Hf6InGaN (F-43m, cubic)
functional: HSE12s
density of states within about 0.2 eV of the Fermi level: 0.661 states/eV per atom

Ti2Ni4ZnAl (P-3m1, trigonal)
functional: LDA
density of states within about 0.2 eV of the Fermi level: 0.785 states/eV per atom

VNi7 (Fm-3m)
functional: optB86b-vdW
density of states within about 0.2 eV of the Fermi level: 1.334 states/eV per atom
spin polarisation near the Fermi level: -31.70 %
largest spin moment on one atom: 0.456 μB

Zr3Ru2Pt (P4/mmm), +3% biaxial strain in the (001) plane, other dimensions held
functional: PBEsol
density of states within about 0.2 eV of the Fermi level: 0.755 states/eV per atom
energy relative to the unstrained cell: 38.20 meV/atom
mean in-plane stress, positive in tension: 10.88 GPa

rock-salt NbC (Fm-3m)
functional: r2SCAN
density of states within about 0.2 eV of the Fermi level: 0.351 states/eV per atom
mean Fermi velocity: 8.440 10⁵ m/s

CoNi3Se4 (P-43m, cubic), biaxially strained by -1% in the (110) plane
functional: LDA
density of states within about 0.2 eV of the Fermi level: 0.848 states/eV per atom
spin polarisation near the Fermi level: 18.29 %
largest spin moment on one atom: 0.756 μB
magnetocrystalline anisotropy (positive for an easy axis): 0.001 meV/atom
magnetocrystalline anisotropy per volume (positive for an easy axis): 0.005 MJ/m³
orbital moment of the most magnetic element: 0.030 μB

Pt5InGe (P4/mmm, tetragonal), biaxially strained by -1.5% in the (001) plane
functional: HSE06
density of states within about 0.2 eV of the Fermi level: 0.296 states/eV per atom
energy relative to the unstrained cell: 6.833 meV/atom
mean in-plane stress, positive in tension: -4.743 GPa

Cr2Rh3 (I4/mmm, tetragonal)
functional: PBEsol
density of states within about 0.2 eV of the Fermi level: 0.968 states/eV per atom

Ga4AlN3As2 (Cm, monoclinic)
functional: r2SCAN+SOC
density of states within about 0.2 eV of the Fermi level: 0.030 states/eV per atom

MnFeGe2 (P4/mmm), -1.5% biaxial strain in the (100) plane
functional: r2SCAN
remark: doubtful: this method may have relaxed the cell to another structure than the given one
density of states within about 0.2 eV of the Fermi level: 0.575 states/eV per atom
mean Fermi velocity: 4.627 10⁵ m/s
spin polarisation near the Fermi level: -25.59 %
largest spin moment on one atom: 3.783 μB
mean in-plane stress, positive in tension: 3.221 GPa

Zr2Au4Zn3 (C2/m, monoclinic)
functional: r2SCAN+SOC
density of states within about 0.2 eV of the Fermi level: 0.412 states/eV per atom

Ru4CuAl5 (P4/mmm, tetragonal), uniaxial strain ∥ [100]: -1.5%
functional: PBEsol
density of states within about 0.2 eV of the Fermi level: 0.609 states/eV per atom
energy relative to the unstrained cell: 1.962 meV/atom
uniaxial stress, positive in tension: -3.110 GPa